Calculated properties

Calculations on a Cl atom (bonded to 3 Pt of the surface) of adsorbed atomic Cl on pristine Pt(111) (coverage = 0.94/nm2) with PBEsol ΔSCF on r²SCAN+rVV10 geometries yield a core-level Cl 2p3/2 binding energy (from the Fermi level, calibrated to one measured line) of 198.63 eV.

With PBEsol ΔSCF on r²SCAN+rVV10 geometries, we obtain for a Cl atom (bonded to Al; accepting an H bond from N; one of 3 alike) of intact adsorbed AlCl3 on β-Si3N4(10-10) with 4.5 NH2 and 4.5 NH per nm² (coverage 0.76 per nm²) (remark: its lab check passed, but had no case like this) a core-level Cl 2p3/2 binding energy (from the vacuum level of the adsorbate-free surface, calibrated to one measured line) of 202.50 eV.

Calculations on a Cl atom (in Cl4Si2; bonded to Si; one of 2 alike) of reacted Si2Cl6 (split into Cl4Si2 (on Al and N) and 2 × Cl (on Al)) on bare AlN(10-10) (coverage 1.08 per nm²) with HSE06 ΔSCF on r²SCAN+rVV10 geometries (remark: its lab check passed, but had no case like this; other products may be lower) yield a core-level Cl 2p3/2 binding energy (from the vacuum level of the adsorbate-free surface, calibrated to one measured line) of 204.98 eV.

With r²SCAN ΔSCF on r²SCAN+rVV10 geometries, we obtain for a Cl atom (bonded to 2 Ga of the surface; one of 2 alike) of reacted SiCl4 (split into Cl2Si (on O) and 2 × Cl (on Ga)) on bare (010) face of beta-Ga2O3 (coverage = 0.73/nm2) (remark: its lab check passed, but had no case like this; the surface is metastable, as it has a lower form; other products may be lower) a core-level Cl 2p3/2 binding energy (from the vacuum level of the adsorbate-free surface, calibrated to one measured line) of 205.41 eV.

With r²SCAN ΔSCF on r²SCAN+rVV10 geometries, we obtain for a Cl atom (in Cl3Mo; bonded to Mo) of reacted MoCl5 (split into Cl3Mo (on Si and Ti) and 2 × Cl (on Ti)) on TiSi2(001) (Strukturbericht C54, clean surface) (coverage = 0.64/nm2) (remark: its lab check passed, but had no case like this; the thin slab distorts; the surface is metastable, as it has a lower form; may be in another magnetic state; other products may be lower) a core-level Cl 2p3/2 binding energy (from the Fermi level, calibrated to one measured line) of 197.25 eV.

Calculations on a Cl atom (bonded to Hf) of intact adsorbed HfCl4 on bare m-HfO2(001) surface (coverage = 0.95/nm2) with r²SCAN ΔSCF on r²SCAN+rVV10 geometries (remark: its lab check passed, but had no case like this; the surface is metastable, as it has a lower form; partly dissociated, with a bond stretched by over 18%; a bond of the surface opens) yield a core-level Cl 2p3/2 binding energy (from the vacuum level of the adsorbate-free surface, calibrated to one measured line) of 203.75 eV.

Calculations on an added Cl atom (bonded to 1 Si at 2.06 Å; 0.5 Å into the amorphous SiO2 from the interface) at a Si dangling bond (backed by three Si) with added Cl (charge 0; 0.4 Å into the Si from the interface) in a stack of SiO2/Si(001) structure after nitridation with r²SCAN ΔSCF on HSE06 geometries (remark: atoms' shifts narrowly missed their lab check; one small model of the interface) yield a core-level Cl 2p3/2 binding energy (from the valence band maximum of Si, calibrated to one measured line) of 198.64 eV.

Calculations on a Cl atom (bonded to 3 Mo of the surface) of the adsorbed product of the step MoO2Cl2 → MoO2Cl* + Cl* on Mo(110), with half a layer of O in threefold hollows (2×1) (coverage 0.89 per nm²) with RPBE ΔSCF on r²SCAN+rVV10 geometries (remark: its lab check passed, but had no case like this; the product may have lower forms) yield a core-level Cl 2p3/2 binding energy (from the Fermi level, calibrated to one measured line) of 198.91 eV.

With r²SCAN ΔSCF on r²SCAN+rVV10 geometries, we obtain for a Cl atom (bonded to Al of the surface) of intact adsorbed SiH3Cl on clean α-Al2O3(0001) surface (coverage = 0.73/nm2) (remark: its lab check passed, but had no case like this; partly dissociated, with a bond stretched by over 18%; at best metastable, as a reacted form is lower; a bond of the surface opens) a core-level Cl 2p3/2 binding energy (from the vacuum level of the adsorbate-free surface, calibrated to one measured line) of 204.43 eV.

Calculations on an added Cl atom (bonded to 1 Zn at 2.38 Å, 1 Ga at 2.39 Å and 1 In at 2.49 Å; 3.3 Å into the amorphous InGaZnO4 from the interface) at an O vacancy with added Cl (charge +1; 3.3 Å into the amorphous InGaZnO4 from the interface) in a stack of amorphous SiO2 on amorphous InGaZnO4 with r²SCAN ΔSCF on HSE06 geometries (remark: atoms' shifts narrowly missed their lab check; one small model of the interface; includes a wider rearrangement of the stack) yield a core-level Cl 2p3/2 binding energy (from the valence band maximum of amorphous InGaZnO4, calibrated to one measured line) of 197.84 eV.

Calculations on a Cl atom (bonded to Hf; Cl-Hf 2.30 Å) of intact adsorbed HfCl4 on clean Si(111)-(2×2) adatom–rest-atom surface (coverage = 0.65/nm2) with r²SCAN ΔSCF on r²SCAN+rVV10 geometries (remark: its lab check passed, but had no case like this; the real surface's full reconstruction is left out; partly dissociated, with a bond stretched by over 18%; at best metastable, as a reacted form is lower) yield a core-level Cl 2p3/2 binding energy (from the vacuum level of the adsorbate-free surface, calibrated to one measured line) of 204.13 eV.

With PBEsol ΔSCF on r²SCAN+rVV10 geometries, we obtain for a Cl atom (bonded to In of the surface) of reacted SiHCl3 (split into Cl2HSi (on P) and Cl (on In)) on bare InP(110) (coverage 0.68 per nm²) (remark: its lab check passed, but had no case like this; other products may be lower) a core-level Cl 2p3/2 binding energy (from the vacuum level of the adsorbate-free surface, calibrated to one measured line) of 202.64 eV.

Calculations on a Cl atom (bonded to Si of the surface) of reacted ClF3 (split into Cl (on Si) and 3 × F (on Si)) on Si0.5Ge0.5(100), with OH on each dimer's Si and H on its Ge, on alternate sides of the row (coverage 0.82 per nm²) with r²SCAN ΔSCF on r²SCAN+rVV10 geometries (remark: one random arrangement of the alloy; other products may be lower) yield a core-level Cl 2p3/2 binding energy (from the vacuum level of the adsorbate-free surface, calibrated to one measured line) of 204.41 eV.

With r²SCAN ΔSCF on r²SCAN+rVV10 geometries, we obtain for a Cl atom (in ClHOTi; bonded to Ti) of the adsorbed product of the step (O)2TiCl2* + H2O → (O)2TiCl(OH)* + HCl (earlier: TiCl4 binds at O-H and loses Cl as HCl, then the grafted group loses Cl as HCl to another O-H) on hydroxylated anatase TiO2 (001) facet with 4.7 singly coordinated OH groups per nm² (coverage = 0.78/nm2) (remark: its lab check passed, but had no case like this; the real surface's full reconstruction is left out; the product may have lower forms) a core-level Cl 2p3/2 binding energy (from the vacuum level of the adsorbate-free surface, calibrated to one measured line) of 204.21 eV.

Calculations on a Cl atom (bonded to 2 Zn of the surface; accepting an H bond from O) of reacted HCl (split into Cl (on Zn) and H (on O)) on (0001) face of wurtzite-structure ZnO after hydroxylation, carrying 5.6 OH bridges per nm² (coverage = 0.92/nm2) with HSE06 ΔSCF on r²SCAN+rVV10 geometries (remark: its lab check passed, but had no case like this; the slab has an unscreened polarization field; the slab's own field lowers the top's lines by roughly 0.2 eV against the substrate's; other products may be lower) yield a core-level Cl 2p3/2 binding energy (from the vacuum level of the adsorbate-free surface, calibrated to one measured line) of 201.87 eV.

Calculations on a Cl atom (in AlCl2; bonded to Al) of the adsorbed product of the step AlCl3 → AlCl2* + Cl* on pristine Ta(110) (coverage = 0.81/nm2) with RPBE ΔSCF on r²SCAN+rVV10 geometries (remark: its lab check passed, but had no case like this; the product may have lower forms; a charge-transfer final state, so the main line may lie higher) yield a core-level Cl 2p3/2 binding energy (from the Fermi level, calibrated to one measured line) of 198.79 eV.

With PBEsol ΔSCF on r²SCAN+rVV10 geometries, we obtain for a Cl atom (bonded to 3 Pd of the surface; one of 2 alike) of reacted Si2Cl6 (split into Cl3Si (on Pd), 2 × Cl (on Pd) and ClSi (on Pd)) on pristine Pd(111) (coverage = 0.95/nm2) (remark: its lab check passed, but had no case like this; other products may be lower) a core-level Cl 2p3/2 binding energy (from the Fermi level, calibrated to one measured line) of 198.03 eV.

Calculations on a Cl atom (in ClMoO2; bonded to Mo, and to Y of the surface) of reacted MoO2Cl2 (split into ClMoO2 (on O and Y) and Cl (on Y)) on hydroxylated bixbyite Y2O3(111) substrate with 3.1 × 10¹⁴ bridging OH groups/cm² (coverage = 0.52/nm2) with PBEsol ΔSCF on r²SCAN+rVV10 geometries (remark: its lab check passed, but had no case like this; other products may be lower) yield a core-level Cl 2p3/2 binding energy (from the vacuum level of the adsorbate-free surface, calibrated to one measured line) of 202.65 eV.

Calculations on a Cl atom (bonded to 3 Co of the surface; one of 4 alike) of reacted SnCl4 (split into Sn (on Co) and 4 × Cl (on Co)) on pristine Co(0001) (coverage = 1.19/nm2) with PBEsol ΔSCF on r²SCAN+rVV10 geometries (remark: its lab check passed, but had no case like this; other products may be lower) yield a core-level Cl 2p3/2 binding energy (from the Fermi level, calibrated to one measured line) of 198.70 eV.

Calculations on a Cl atom (in Cl3W; bonded to W, and to Ir of the surface; one of 2 alike) of the adsorbed product of the step WCl4* → WCl3* + Cl* (earlier: WCl5 dissociates at its bond to Cl) on pristine Ir(111) (coverage = 0.98/nm2) with RPBE ΔSCF on r²SCAN+rVV10 geometries (remark: its lab check passed, but had no case like this; the product may have lower forms) yield a core-level Cl 2p3/2 binding energy (from the Fermi level, calibrated to one measured line) of 198.81 eV.